Computed values

At the r²SCAN level, NbAl10 [Fd-3m, No. 227] shows a Drude plasma frequency of 2.24 eV, a root-mean-square Fermi velocity of 2.77 ×10⁵ m/s and a ρ_0λ product of 31.4 ×10⁻¹⁶ Ω m². According to r²SCAN, LaSe2F [Cm, No. 8] has a cell volume per atom of 23 Å³ per atom.